Computed values

PET-OMAD-S (machine-learned potential) gives Ag3NaBr3I in P4/mmm a shear modulus (Hill average) of 10.92 GPa, a Young's modulus (Hill average) of 30.03 GPa, a highest zone-centre vibration of the computed cell of 210.4 cm⁻¹, a Poisson's ratio (Hill average) of 0.376, a longitudinal speed of sound in a polycrystal of 3.018 km/s and a transverse speed of sound in a polycrystal of 1.347 km/s.
vdW-DF-cx predicts that ScLu3B8 in P6/mmm has a density of states within about 0.4 eV of the Fermi level of 0.292 states/eV per atom.
MS1 predicts that AuLuSrS3 in Cmcm has a mean electron mass of 0.32 m_e.
TM gives MgAl2ZrO6 in P-3m1 (remark: doubtful) a mean electron mass of 3.67 m_e.